Computed values

Compound, Space group, Functional, Volume [Å³/atom]
GaBiO4, Cmmm, PBEsol, 12